| formula | case | functional | remark | result |
|---|---|---|---|---|
| polar orthorhombic (Pca21) HfO2 with Mg on 6.25% of the cation sites and compensating vacancies on 3.12% of the O sites | (001) film at -2% biaxial strain, one quasi-random Hf30Mg2O62 cell | r²SCAN | not checked against measurements | ε_r^S (static, mean) 20.5; out-of-plane static relative permittivity of the film, strain-clamped 23.1; mean electronic dielectric constant 4.59; static dielectric tensor component ε_11 at fixed strain, with 1 along the long axis a 17.8; static dielectric constant along b at fixed strain 20.5; clamped static relative permittivity along the polar axis c 23.1 |
| Al/P co-doped tetragonal HfO2 (P42/nmc) with 3.12% Al and 3.12% P on the cation sites | zero external stress, random alloy modelled by one Hf30AlPO64 SQS | r2SCAN+rVV10 | this method missed its lab check; the tetragonal cell is distorted, and is tetragonal only on average | ε_r^S (static, mean) 37.3; minimum principal value of the static relative permittivity tensor at fixed strain 20.6; middle principal static relative permittivity at fixed strain 40.7; highest principal static relative permittivity at constant strain 50.8 |